Calculated properties

An ordered monolayer of the phosphonic acid C12H24F3O3P (R-PO(OH)2 → RPO3H* + H*, R = 12,12,12-trifluorododecyl, H* on a surface anion) on bare (10-10)-oriented GaN surface (3.04 × 10¹⁴ molecules/cm², 1 per cell) was studied in rev-vdW-DF2 (remark: this kind of calculation missed its lab check; protons moved, so the layer isn't quite the equation's product), where its height of the monolayer's topmost atom above that of the uncoated surface, excluding hydrogen atoms equals 12.9 Å.
Within LAK on r2SCAN geometries, a Ga atom (bonded to 4 O; to 5 O without the defect; 3.56 Å from the defect) at interstitial H (charge +1; as a hydroxyl; nearest metals Ga at 2.4 Å, Zn at 2.5 Å, Ga at 3.2 Å, Ga at 3.3 Å and In at 3.4 Å) in InGaZnO4 quenched into the amorphous state at 270 K ps⁻¹ (remark: such values missed their lab check; a learned potential made the glass) is found to have a nuclear quadrupole coupling constant C_Q of ⁷¹Ga of 21.1 MHz.
Within DFT-r2SCAN, Ag at the Σ11 (113)[1-10] symmetric tilt grain boundary in fcc Rh (substituting for Rh, 2.78 solute atoms per nm²) is found to have a d_min(Ag-Rh) of 2.73 Å, a Bader-analysis charge state of the silver solute (negative = electrons gained) of 0.06 e and a segregation-induced normal expansion of the grain boundary, relative to the undecorated boundary of 0.06 Å.
The recoil ejection of AlO from the surface of O-modified Al(110) (4.4 O nm⁻² added to the bare surface) (AlO with its shared ligands kicked outward normal to the surface, its Al bonded to 1 surface Al and 3 surface O atoms, its O atoms making 1 bonds to surface Al, Al 0.94 Å under the uppermost atom, 0.90 nm², 0 K, one run at 11.85 eV recoil) was studied in r2SCAN molecular dynamics, where its change in potential energy ΔU at t = 108.25 fs equals 8.40 eV, its change in potential energy ΔU at t = 178.38 fs equals 9.01 eV, its change in potential energy ΔU at t = 206.05 fs equals 7.02 eV, its change in potential energy ΔU at t = 235.59 fs equals 7.39 eV and its change in potential energy ΔU at t = 259.22 fs equals 8.60 eV.